Formula & Space group & Case & Method & Remark & Result \\
\hline
WSnS₄ & Pmma, #51 & +0.5% uniaxial strain along [010] & DFT-LDA & doubtful & DOS within ~0.4 eV of E_F 0.325 states/eV per atom \\
vanadium(IV) oxide & P2₁/c, #14 & - & DFT (PBE) & - & DOS within ~0.4 eV of E_F 0.418 states/eV per atom; spin polarization ratio near the Fermi energy 95.58 %; largest atomic spin magnetic moment 1.053 Bohr magnetons \\
Hf₃NbO₈ & Amm2, #38 & - & DFT (PBE) & doubtful: the average over energy may be far from the value at the Fermi level itself, and can even change the other way & DOS within ~0.4 eV of E_F 0.309 states/eV per atom \\
TaW₃GeSi₇ & Cm, #8 & +1.5% uniaxial strain along [010] & r2SCAN meta-GGA & doubtful: the average over energy may be far from the value at the Fermi level itself, and can even change the other way & DOS within ~0.4 eV of E_F 0.195 states/eV per atom \\
tantalum(IV) carbide & P3m1, #156 & at 8 GPa & rev-vdW-DF2 & - & DOS within ~0.4 eV of E_F 0.395 states/eV per atom \\
HfNb₂N₃ & P2/m, #10 & at 5 GPa & WC & - & DOS within ~0.4 eV of E_F 0.395 states/eV per atom \\
spinel MgNi₂O₄ & - & - & DFT (PBEsol) & doubtful: the average over energy may be far from the value at the Fermi level itself, and can even change the other way & DOS within ~0.4 eV of E_F 0.530 states/eV per atom; spin polarization ratio near the Fermi energy 87.38 % \\
In₂MnPbTe₄ & I4̄2m, #121 & - & DFT (PBE) & - & DOS within ~0.4 eV of E_F 0.453 states/eV per atom; largest atomic spin magnetic moment 3.931 Bohr magnetons \\
TaVN₂ & P6̄, #174 & +1.5% uniaxial strain along [1-100] & PW91 & - & DOS within ~0.4 eV of E_F 0.250 states/eV per atom \\
molybdenum(IV) oxide & Fd3̄m, #227 & - & SCAN & - & DOS within ~0.4 eV of E_F 0.621 states/eV per atom \\
Pd₅Hg & P3m1, #156 & +1% biaxial strain in the (11-20) plane & DFT (PBE) & doubtful & DOS within ~0.4 eV of E_F 1.250 states/eV per atom \\
Ti₄PtNi₃Si₄ & Pm, #6 & - & optB86b-vdW & - & DOS within ~0.4 eV of E_F 0.526 states/eV per atom \\
Sb10Te3 & R-3m & +1.5% biaxial strain in the (0001) plane & DFT (PBE) & - & DOS within ~0.4 eV of E_F 0.199 states/eV per atom \\
PdAu & P4/nmm & - & SCAN & doubtful: the average over energy may be far from the value at the Fermi level itself, and can even change the other way & DOS within ~0.4 eV of E_F 0.739 states/eV per atom \\
TaMo₂ReS₈ & Pmm2, #25 & -1.5% biaxial strain in the (010) plane, other dimensions held & rev-vdW-DF2 & - & DOS within ~0.4 eV of E_F 0.429 states/eV per atom; E_strain 6.639 meV/atom; mean in-plane stress σ_∥ (positive = tensile) -3.612 GPa \\
HgBa₂Ca₂Mn₃O₈ & P4/mmm, #123 & on the lattice of HgBa2Ca2Cu3O8 & DFT (PBEsol) & - & DOS within ~0.4 eV of E_F 0.291 states/eV per atom; spin polarization ratio near the Fermi energy 24.39 %; largest atomic spin magnetic moment 3.188 Bohr magnetons \\
ScB5P6 & Amm2 & - & optB88-vdW & - & DOS within ~0.4 eV of E_F 0.231 states/eV per atom \\
AgO₂ & Fd3̄m, #227 & - & r2SCAN meta-GGA & doubtful & DOS within ~0.4 eV of E_F 1.032 states/eV per atom \\
filled skutterudite LaRu₄P₁₂ & - & - & DFT (PBE) & - & DOS within ~0.4 eV of E_F 0.181 states/eV per atom \\
Hf₂NbTiO₈ & P4̄2m, #111 & +1.6% uniaxial strain along [001], other dimensions held & DFT (PBE) & doubtful & DOS within ~0.4 eV of E_F 0.204 states/eV per atom; spin polarization ratio near the Fermi energy 48.80 % \\
W5GeSi9 & Imm2 & -2.4% uniaxial strain along [010] & DFT (PBEsol) & - & DOS within ~0.4 eV of E_F 0.154 states/eV per atom; E_strain 9.666 meV/atom; axial stress under uniaxial loading (tensile positive) -9.322 GPa \\
copper iron diselenide & P4̄2m, #111 & +3% biaxial strain in the (001) plane & DFT (PBEsol) & - & DOS within ~0.4 eV of E_F 0.411 states/eV per atom; largest atomic spin magnetic moment 2.887 Bohr magnetons; E_strain 7.750 meV/atom; mean in-plane stress σ_∥ (positive = tensile) 2.135 GPa \\
ZrPt₆Si₆ & P6/mmm, #191 & - & TPSS & - & DOS within ~0.4 eV of E_F 0.491 states/eV per atom \\
IrPtNi₆Si₈ & Pm, #6 & +2.4% biaxial strain in the (001) plane, other dimensions held & DFT (PBEsol) & - & DOS within ~0.4 eV of E_F 0.291 states/eV per atom; E_strain 18.70 meV/atom; mean in-plane stress σ_∥ (positive = tensile) 9.465 GPa \\
Te2SeO9 & P-3m1 & - & SCAN & doubtful & DOS within ~0.4 eV of E_F 0.337 states/eV per atom \\
TaTi₂C₂Si & P6̄m2, #187 & - & DFT (PBEsol) & - & DOS within ~0.4 eV of E_F 0.365 states/eV per atom \\
nickel antimonide sulfide & P2₁3, #198 & - & r2SCAN meta-GGA & - & DOS within ~0.4 eV of E_F 0.409 states/eV per atom \\
MnNiBr₄ & P4/nbm, #125 & - & DFT (PBEsol) & - & DOS within ~0.4 eV of E_F 0.567 states/eV per atom; spin polarization ratio near the Fermi energy 93.43 % \\
La2Ag3Ni3Al4 & Amm2 & - & DFT (PBEsol) & - & DOS within ~0.4 eV of E_F 0.662 states/eV per atom \\
PtV & P4/mmm & - & WC & - & DOS within ~0.4 eV of E_F 0.810 states/eV per atom \\
TaMo₂SnSe₃S₅ & P3m1, #156 & - & rVV10 & - & DOS within ~0.4 eV of E_F 0.333 states/eV per atom \\
As2AlB3N6 & P3m1 & at 4 GPa & PBE+D3(BJ) & - & DOS within ~0.4 eV of E_F 0.176 states/eV per atom \\